[ωB97M-V//r2SCAN+rVV10] amorphous SiO2 with 4.1 F per nm², ligand transfer F* + SOCl2 → Cl* + SOFCl, which hands Cl to a top Si atom (originally bonded to 3 O and 1 F), 1.45 nm² cell (remark: not checked against measurements; one patch of a glass that a learned potential made; the surface is metastable, as it has a lower form): E_ads of the reactant prior to reaction (more negative = stronger binding) = -0.50 eV, reaction energy from the separated reactants to the separated products = 0.39 eV, E(adsorbed products) − E(separated reactants) = -0.05 eV, product desorption energy = 0.44 eV